r2SCAN ΔSCF on r2SCAN+rVV10 geometries predicts that an O atom (in C2H6AlO; bonded to C and Al; accepting an H bond from O) of the adsorbed product of the step O-AlMe2* + N2O → O-AlMe(OMe)* + N2 (earlier: AlMe3 monomer binds at O-H and loses Me as CH4) on silanol-terminated SiO₂ (α-cristobalite, (101) face) with 4.9 single ≡Si–OH sites per nm² (adsorption density 0.61 nm⁻²) (remark: its lab check passed, but had no case like this; the product may have lower forms) has an O 1s core ionization energy (relative to the vacuum level of the surface with no adsorbate, calibrated using one experimental peak) of 537.19 eV, an O 1s chemical shift referenced to the substrate's own O 1s line of -0.78 eV, an initial-state component of the O 1s binding energy shift with respect to the substrate line of -0.86 eV and a final-state relaxation term in BE(O 1s) − BE(substrate O 1s) of 0.08 eV.
r2SCAN ΔSCF on r2SCAN+rVV10 geometries gives an O atom (bonded to C, and to Hf of the surface; accepting an H bond from O) of intact adsorbed acetylacetone (enol) on (1̄11) face of monoclinic-phase HfO₂ hydroxylated to 2.3 terminal and 2.3 bridging OH nm⁻² with 2.3 coadsorbed H₂O nm⁻² (adsorption density 0.76 nm⁻²) (remark: its lab check passed, but had no case like this; at best metastable, as a reacted form is lower) an O 1s core ionization energy (relative to the vacuum level of the surface with no adsorbate, calibrated using one experimental peak) of 537.40 eV, an O 1s chemical shift referenced to the substrate's own O 1s line of 2.66 eV, an initial-state component of the O 1s binding energy shift with respect to the substrate line of 1.88 eV and a final-state relaxation term in BE(O 1s) − BE(substrate O 1s) of 0.78 eV.